DFT results

GGA-PBEsol run on monoclinic Zr₄Pt₄SnGeSi₂ (Pm, no. 6), under uniaxial strain of +1.2% in the [001] direction (remark: doubtful) finished: electron effective mass m* = 1.06 m₀